First-principles data

Crystal & System & Functional & Remark & Defect-induced shift in the Si 2p binding energy of the same atom [eV] \\
\hline
4H-SiC(1-100)/SiO$_{2}$ interface structure & Si atom (bonded to 3 C at 1.99 to 2.00 Å; 0.0 Å from the defect's centre; at the interface) at a Si dangling bond (backed by three C) (charge -1; at the interface) in a stack & HSE06 ΔSCF & atoms' shifts narrowly missed their lab check; one small model of the interface; the frozen core made Si's shifts 12% too large in test molecules & -2.13 \\